Within transition-state theory on r2SCAN on r2SCAN+rVV10 geometries, one H2O molecule in La2Si2O7 with an amorphous structure (remark: not checked against measurements; a learned potential made the glass; may hold only below about 10^-4 Pa; for the intact gas, which may also react with the glass; uncertain by an order of magnitude or more; a real film may be far more permeable; in some cells what the saddle joins is unconfirmed, or the barrier is only a lower bound for its path, or a lower path may be missing) is found to have a log10 permeability in mol/(m s Pa) at 25 °C (dilute-gas limit, median of 5 cells) of -33.7.
Within transition-state theory on r2SCAN+rVV10, one Cl2 molecule in amorphous TiSi2O6 (remark: not checked against measurements; a learned potential made the glass; may hold only below about 10^3 Pa; for the intact gas, which may also react with the glass; uncertain by an order of magnitude or more; a real film may be far more permeable; in some cells counted from a lower form of the glass, or a lower path may be missing) is found to have a log10 permeability in mol/(m s Pa) at 25 °C (dilute-gas limit, median of 5 cells) of -47.2.